When RuIrO4 (No. 65) is calculated with DFT (r2SCAN), the largest spin moment within a sphere is 0.50 μB. We ran DFT (r2SCAN) on BaMg2InSi (No. 107) and found that its wavelength (dip in reflectance) is 400 nm and its reflectance (dip in reflectance) is 47 %. We ran r²SCAN+rVV10 on ordered AgSn0.5Ge0.5Se2 (No. 31) and found that its gap slope with pressure is -0.2 meV/GPa, its computed gap slope with log volume is 0.01 eV, its computed least direct gap slope with log volume is -0.09 eV and its hydrostatic bulk modulus is 38.5 GPa. We ran DFT (r2SCAN) on BaPd (No. 62) and found that its elastic constant (C44) is 19.6 GPa, its elastic constant (C55) is 13.4 GPa and its elastic constant (C66) is 15.7 GPa. We ran DFT (r2SCAN) on ordered Zr0.5Ti0.5C (No. 166) and found that its colour CIELAB (L*) is 73, its colour CIELAB (a*) is 1, its colour CIELAB (b*) is 3 and its colour CIELAB (C*) is 3. When Y2GaBi (Cmcm) is calculated with r²SCAN+rVV10, the resistivity times mean free path along worst axis is 103 ×10⁻¹⁶ Ω m². When Li2Sr2UTe5 (No. 12) is calculated with r²SCAN+rVV10, the nearest neighbours (Li–Te) is 2.69 Å, the nearest neighbours (U–Te) is 3.01 Å and the nearest neighbours (Sr–Te) is 3.33 Å. We ran DFT (r2SCAN) on Hf2N2Te (No. 164) and found that its shear modulus is 77.8 GPa, its Young's modulus is 199 GPa, its Poisson ratio is 0.28, its density is 10.4 g/cm³, its hydrostatic bulk modulus is 149 GPa and its universal anisotropy index is 0.10. When Na2CdHfO4 (No. 10) is calculated with r²SCAN shifted to the HSE06 gap, the refractive index at long wavelengths is 1.89, the electronic permittivity is 3.56, the refractive index at 589 nm is 1.92, the birefringence at long wavelengths is 0.111, the birefringence at 589 nm is 0.123 and the Abbe number is 34. When SnTe2S6 (C2/m) is calculated with r²SCAN+rVV10, the gap slope with pressure is -26.0 meV/GPa, the computed gap slope with log volume is 0.66 eV, the computed least direct gap slope with log volume is 1.04 eV and the hydrostatic bulk modulus is 25.3 GPa. We ran DFT (r2SCAN) on Cu5Ge2 (No. 160) and found that its formation energy is 0.09 eV/atom. We ran r²SCAN+U on Na4Cu(P3O9)2·4H2O (No. 2) and found that its magnetic moment is 0.02 μB/atom. When FrTl2F7 (No. 65) is calculated with DFT (r2SCAN), the mean Bader basin volume (Fr) is 38.6 Å³, the mean Bader basin volume (Tl) is 14.4 Å³ and the mean Bader basin volume (F) is 15.3 Å³. We ran DFT (r2SCAN) on SrMg2MnH8 (No. 164) and found that its hole mass (in the ab plane) is 2.7 m_e. We ran DFT (r2SCAN) on Tl2HfTe3O12 (No. 166) and found that its electron density of states mass is 0.52 m_e, its effective density of conduction states at 300 K is 9.3e+18 per cm³, its distance to the next conduction band is 2.61 eV, its hole mass is 3.2 m_e, its hole density of states mass is 10 m_e and its effective density of valence states at 300 K is 8.1e+20 per cm³. When NaAc2TaO6 (No. 14) is calculated with DFT (r2SCAN), the mean Bader basin volume (Na) is 7.4 Å³, the mean Bader basin volume (Ac) is 21.4 Å³, the mean Bader basin volume (Ta) is 8.8 Å³ and the mean Bader basin volume (O) is 14.4 Å³. We ran r²SCAN+rVV10 on PdZrSe2 (No. 14) and found that its electron effective mass is 1.20 m_e. When IrNb4S8 (No. 194) is calculated with DFT (r2SCAN), the volume is 17.8 Å³/atom. As measured, Y2O3 (Ia-3) has a band gap of 5.6 eV (approximate). When yttrium(III) oxide (No. 11) is calculated with DFT (r2SCAN), the r2SCAN gap without the coupling is 3.34 eV. When ScRuRh2B (P4/mmm) is calculated with DFT (r2SCAN), the field gradient Vzz (Sc) is 0.62 ×10²¹ V/m², the field gradient's asymmetry (Sc) is 0.00, the quadrupole coupling size (Sc) is 3.31 MHz, the highest NQR line (Sc) is 0.709 MHz, the field gradient Vzz (Ru) is -9.67 ×10²¹ V/m² and the field gradient's asymmetry (Ru) is 0.00. We ran hybrid DFT (HSE06) on Ti3Pd4As4 (Pm) and found that its computed band gap is 0.00 eV. When elemental silicon (No. 17) is calculated with DFT (r2SCAN), the mean Bader charge (Si) is 0.00 e. We ran r²SCAN+rVV10 on Tc2Br8F (No. 2) and found that its mean Bader basin volume (Tc) is 13.2 Å³, its mean Bader basin volume (Br) is 33.2 Å³ and its mean Bader basin volume (F) is 13.1 Å³. When NiPd5 (No. 123) is calculated with DFT (r2SCAN), the states at the Fermi level per eV per atom of its element (Ni 3d) is 1.01 and the states at the Fermi level per eV per atom of its element (Pd 4d) is 1.04.